Within r2SCAN on r2SCAN+rVV10 geometries, an O atom (bonded to C, and to Hf of the surface; accepting an H bond from O) of intact adsorbed hexafluoroacetylacetone (enol) on amorphous HfO₂ surface at a coverage of 6.7 OH per nm² (coverage = 0.84/nm2) (remark: one small patch, and a learned potential made the glass; at best metastable, as a reacted form is lower; a bond of the surface opens) is found to have an initial-state Bader charge of O (no core hole) of -1.26 e, a Bader charge on O in the core-hole state, including the charge of the hole of -0.74 e and an adsorbate Bader electron gain in the core-hole state (overstates charge transfer) of 0.21.
Within r2SCAN+rVV10 on r2SCAN geometries, an extra Li atom in porous OSG (SiCOH) with CH3:Si = 2:3 (net charge +1, mean of the cells) (remark: not checked against measurements; the glass is a bond-switching model) is found to have an Em for migration 10 Å away from the lowest-energy site of 0.71 eV.
A pair made of a C atom occupying a N lattice site and the H interstitial in 2H-aluminum nitride (charge +1, spin 1/2, about Cs symmetry, nucleus: N with 4 Al at 1.84 to 1.92 Å, 3.18 Å from the atom with the most spin) was studied in HSE06 hybrid DFT, where its ¹⁴N A-tensor eigenvalue of smallest magnitude equals 0.22 MHz, its intermediate-magnitude principal value of the ¹⁴N hyperfine tensor equals 0.23 MHz, its A(¹⁴N) principal value (largest in magnitude) equals 8.38 MHz and its core-polarization contribution to the ¹⁴N isotropic hyperfine coupling constant equals -2.61 MHz.
the reaction CH2C* → CH2* + C* on Si-terminated MnP-type RhSi(011) (axes b < a < c) was studied in harmonic transition-state theory on RPBE//rev-vdW-DF2, where its log10 of the rate constant of the forward reaction in s⁻¹ at 200 °C equals -10.2, its log10 of the rate constant of the forward reaction in s⁻¹ at 300 °C equals -6.0, its log10 of the rate constant of the forward reaction in s⁻¹ at 400 °C equals -3.1 and its base-10 logarithm of the per-site reverse rate constant in s⁻¹ at 300 °C and unit coverages equals 2.8.
An O atom (neighbours Zn at 1.92 Å (which has 4 O), Zn at 1.95 Å (5 O), In at 2.33 Å (5 O)) in a-InGaZnO₄ obtained at a quenching rate of 3 K ps⁻¹ (undefected host, quenched structure no. 2, broadening width 1 eV, energies corrected to reproduce the experimental peak in ZnO) was studied in r2SCAN with half a core hole (remark: such values missed their lab check; a learned potential made the glass), where its onset energy of the oxygen K-edge NEXAFS spectrum at the 0.25 Mb level equals 530.98 eV, its normalized first moment of the O K-edge XAS spectrum over 528–548 eV equals 538.51 eV, its O K-edge NEXAFS peak position (1st of 3) equals 533.8 eV, its position of the 2nd of 3 oxygen K-edge absorption peaks equals 539.0 eV and its E_peak (O K-edge absorption, peak 3 of 3) equals 544.3 eV.
The band of the twist of SiH2 bonded to C and Si (mixed with the rock of CH3 bonded to Si; one mode per cell) at the reacting site after the step SiH3CH3(g) → SiH2CH3* + H* (at an adatom and the nearest rest atom (bare Si and bare Si)) on clean Si(111)-2×2 with adatoms (supercell cross-section 1.5 nm²) was studied in r2SCAN+rVV10 (remark: not checked against measurements; this method's intensities are noisy on Si and Ge, and weak ones by twofold or more; the product may have lower forms), where its infrared intensity I⊥ (per cell, field perpendicular to the surface plane) equals 0.0 km/mol.
the O_N substitution in the TiN(111)/amorphous HfO₂/TiN(111) sandwich containing 5.2 extra O per nm² (3.6 Å deep in the electrode from interface 1, site with 6 Ti nearest neighbours, areal density 8.6×10¹³ cm⁻²) was studied in DFT (PBEsol) (remark: one site in one model; the oxide holds a little charge at the Fermi level; only its sign was checked against measurements), where its electron barrier shift (positive for an increase in effective work function) equals 0.00 eV.
A Si atom (in C4H12NOSi; bonded to H, O and N, and to O of the surface) of the adsorbed product of the step O-SiH2(NEt2)* + N2O → O-SiH(NEt2)(OH)* + N2 (earlier: SiH2(NEt2)2 binds at O-H and loses NEt2 as HNEt2) on α-cristobalite SiO2(101) with 4.9 single silanols per nm² (coverage 0.61 per nm²) was studied in PBEsol ΔSCF on r2SCAN+rVV10 geometries (remark: not checked against measurements; the product may have lower forms), where its core-level Si 2p3/2 binding-energy shift (relative to Si bonded to 2 H and 2 N in gaseous SiH2(NEt2)2) equals 1.36 eV.